Simulation summary

Formula & Symmetry & System & Method & Result \\
\hline
tetragonal VCu3O4 & I-42m & - & r²SCAN+rVV10 & density 5.59 g/cm³; energy above competing phases 63 meV/atom; cohesive energy 4.95 eV/atom \\
tetragonal Co2AsO6 & P4_2/mnm & - & GGA-PBE & density 5.86 g/cm³; energy above competing phases 1 meV/atom; cohesive energy 4.54 eV/atom; states at Fermi level 0.39 per eV per atom \\
tetragonal Eu2RbF5 & I4/mcm & - & GGA-PBE & density 5.19 g/cm³; energy above competing phases 80 meV/atom; cohesive energy 4.71 eV/atom; states at Fermi level 0.07 per eV per atom \\
hexagonal Ni4LaB & P6/mmm & - & r²SCAN & density 8.26 g/cm³; energy above competing phases -4 meV/atom; cohesive energy 5.17 eV/atom; states at Fermi level 0.40 per eV per atom \\
BaPd(IO3)4 & P1 & - & r²SCAN & density 5.15 g/cm³; energy above competing phases -6 meV/atom; cohesive energy 3.24 eV/atom \\
SrCaRhH5 & Imm2 & - & r²SCAN & density 3.84 g/cm³; energy above competing phases 11 meV/atom; cohesive energy 3.29 eV/atom \\
tetragonal GdBa2KS4 & I-42m & - & GGA-PBE & density 4.27 g/cm³; energy above competing phases 242 meV/atom; cohesive energy 4.34 eV/atom \\
hexagonal TaTiZrB6 & P6mm & - & r²SCAN & density 7.66 g/cm³; energy above competing phases 12 meV/atom; cohesive energy 7.13 eV/atom; states at Fermi level 0.22 per eV per atom \\
orthorhombic Th2ONTe2 & Immm & - & r²SCAN+rVV10 & density 8.88 g/cm³; energy above competing phases 39 meV/atom; cohesive energy 6.56 eV/atom \\
LaNb2VO6 & P1 & - & r²SCAN & density 5.98 g/cm³; cohesive energy 6.78 eV/atom \\
tetragonal AlK5O4 & P-4m2 & no spin & r²SCAN & density 2.48 g/cm³; cohesive energy 3.70 eV/atom \\
monoclinic InTeO3Br & P2_1/c & - & r²SCAN+rVV10 & density 5.95 g/cm³; energy above competing phases -12 meV/atom; cohesive energy 3.89 eV/atom \\
orthorhombic In11Sr3 & Immm & - & r²SCAN & density 6.36 g/cm³; energy above competing phases 7 meV/atom; cohesive energy 2.69 eV/atom; states at Fermi level 0.38 per eV per atom \\
orthorhombic Ti2ZrAs2 & Pnma & - & r²SCAN & density 6.30 g/cm³; cohesive energy 5.24 eV/atom; states at Fermi level 0.542 per eV per atom \\
tetragonal HfOSe & P4/nmm & - & vdW-DF-cx & density 10.45 g/cm³; energy above competing phases 19 meV/atom \\
cubic WLiCs2Cl6 & Fm-3m & - & r²SCAN+rVV10 & density 4.30 g/cm³; energy above competing phases 41 meV/atom; cohesive energy 3.76 eV/atom \\
orthorhombic CrLi2Cl4 & Fdd2 & - & r²SCAN+U & density 2.31 g/cm³; energy above competing phases 39 meV/atom \\
orthorhombic ScAcO3 & Pnma & no spin & r²SCAN+U & density 7.64 g/cm³ \\
tetragonal BeNiTa4 & I422 & - & r²SCAN & density 14.54 g/cm³; energy above competing phases 21 meV/atom; cohesive energy 6.91 eV/atom; states at Fermi level 0.68 per eV per atom \\
tetragonal AlEuCs2O4 & I-4 & - & r²SCAN & density 5.13 g/cm³; energy above competing phases 94 meV/atom; cohesive energy 4.84 eV/atom \\
rhombohedral Si9Sb & R3m & - & r²SCAN+rVV10 & density 2.87 g/cm³; energy above competing phases 32 meV/atom; cohesive energy 4.58 eV/atom \\
Li2CuHfO4 & C2/m & - & r²SCAN & density 6.46 g/cm³; cohesive energy 5.50 eV/atom \\
Rb2CuCl4 & Cmce & - & GGA-PBE & density 2.95 g/cm³; energy above competing phases 7 meV/atom; cohesive energy 2.93 eV/atom \\
trigonal Mo2AlCsO8 & P-3m1 & - & r²SCAN & density 3.66 g/cm³; energy above competing phases -21 meV/atom; cohesive energy 5.64 eV/atom \\